Computed values

Within LAK with a full core hole on r2SCAN geometries, an O atom (neighbours Zn at 1.86 Å (which has 3 O), Ga at 1.87 Å (4 O), Ga at 1.91 Å (4 O); 2.46 Å from the defect) at an O vacancy (charge 0; the missing O was bonded to 2 Ga and 2 Zn; nearest metals Ga at 1.4 Å, Zn at 1.6 Å, Zn at 2.3 Å, Ga at 2.4 Å and Zn at 3.5 Å) in amorphous InGaZnO4 (a-InGaZnO4) (broadened by 1 eV, energy scale aligned to the experimental peak of ZnO) (remark: such values missed their lab check; a learned potential made the glass) is found to have a leading-edge position of the O K-edge XAS at σ_abs = 0.25 Mb of 532.59 eV, an intensity-weighted mean energy of the O K-edge absorption (528–548 eV) of 538.78 eV, an O K-edge XAS peak position (1st of 4 peaks) of 533.9 eV, an E_peak (O K-edge XAS, 2nd of 4 peaks) of 535.7 eV, an E_peak (O K-edge absorption, peak 3 of 4) of 539.7 eV and an O K-edge NEXAFS peak position (4th of 4) of 544.1 eV.